rutile-type tungsten(IV) oxide, +1% equibiaxial strain in (100) | TM | density of states within about 0.2 eV of the Fermi level 0.268 states/eV per atom | energy relative to the unstrained cell 2.236 meV/atom | mean in-plane stress, positive in tension 3.402 GPa
hexagonal SrPt3Ga2 (space group P6/mmm) | rSCAN | density of states within about 0.2 eV of the Fermi level 0.238 states/eV per atom
tetragonal ZrAgSn (space group I4mm) | OFR2 | density of states within about 0.2 eV of the Fermi level 0.609 states/eV per atom | mean Fermi velocity 4.565 10⁵ m/s
tetragonal W2TaAl (space group P42/mmc) | TM (remark: doubtful) | density of states within about 0.2 eV of the Fermi level 0.383 states/eV per atom
tetragonal Al2GeO (space group I-42d) | rVV10 | density of states within about 0.2 eV of the Fermi level 0.074 states/eV per atom
Co2RuSi2 (space group I4/mmm), -1% biaxial strain in the (001) plane | r²SCAN+SOC | density of states within about 0.2 eV of the Fermi level 1.121 states/eV per atom
tetragonal CaPtGeH (space group P4/nmm) | rev-vdW-DF2 | density of states within about 0.2 eV of the Fermi level 0.417 states/eV per atom
orthorhombic PbGe2 (space group Imm2), fixed SnGe2 cell | r²SCAN | density of states within about 0.2 eV of the Fermi level 0.078 states/eV per atom
La2AuO2 (space group I4/mmm), on the lattice of Y2AuO2 | optB88-vdW | density of states within about 0.2 eV of the Fermi level 0.350 states/eV per atom
tetragonal SrYPb4 (space group I-4m2) | optB88-vdW (remark: doubtful: it relaxed to a cell whose proportions differ from the given one's by over 8%) | density of states within about 0.2 eV of the Fermi level 0.648 states/eV per atom
AgAl7 (space group Cmmm) | r²SCAN+D3(BJ)+SOC | density of states within about 0.2 eV of the Fermi level 0.302 states/eV per atom
TaPtSe3Te (space group Cm) | vdW-DF-cx (remark: doubtful: the average over energy may be far from the value at the Fermi level itself, and can even change the other way) | density of states within about 0.2 eV of the Fermi level 0.578 states/eV per atom
tetragonal HfIr4Al3 (space group P4/mmm) | MS-B86bl | density of states within about 0.2 eV of the Fermi level 0.231 states/eV per atom
hexagonal zirconium(II) oxide (space group P-62m), uniaxial strain ε = +0.8% along [1-100] | PBEsol | density of states within about 0.2 eV of the Fermi level 0.058 states/eV per atom | energy relative to the unstrained cell 0.776 meV/atom | uniaxial stress, positive in tension 2.250 GPa
tetragonal CdSb2 (space group I4122), +1.5% equibiaxial strain in (110) | WC | density of states within about 0.2 eV of the Fermi level 0.161 states/eV per atom
tetragonal SrTiPt2In (space group I-4m2), fixed SrTiPt2Al cell | r²SCAN | density of states within about 0.2 eV of the Fermi level 0.918 states/eV per atom
cubic ScMoCr4 (space group F-43m) | HISS | density of states within about 0.2 eV of the Fermi level 0.384 states/eV per atom
tetragonal PbCdSn2Sb4 (space group I-4), +1.6% equibiaxial strain in (001) | PBEsol | density of states within about 0.2 eV of the Fermi level 0.419 states/eV per atom | energy relative to the unstrained cell 1.510 meV/atom | mean in-plane stress, positive in tension 0.400 GPa
Ru2NiAl3 (space group Cmmm) | WC | density of states within about 0.2 eV of the Fermi level 0.259 states/eV per atom
tetragonal CaRh2GaSi (space group I4mm) | optB88-vdW | density of states within about 0.2 eV of the Fermi level 0.422 states/eV per atom
L12 HfIr3, under +0.75% shear between [001] and [110] | AM05 | density of states within about 0.2 eV of the Fermi level 0.679 states/eV per atom | mean Fermi velocity 5.101 10⁵ m/s | energy relative to the unstrained cell 0.621 meV/atom | shear stress 1.765 GPa
In3Ga2AsSb4 (space group R3m) | PBEsol+D3(BJ) | density of states within about 0.2 eV of the Fermi level 0.037 states/eV per atom
orthorhombic Sc2AuAl3 (space group Pmm2) | optB88-vdW | density of states within about 0.2 eV of the Fermi level 0.586 states/eV per atom
tetragonal ScInBiO2 (space group I4mm), -1.2% equibiaxial strain in (001) | LDA | density of states within about 0.2 eV of the Fermi level 0.227 states/eV per atom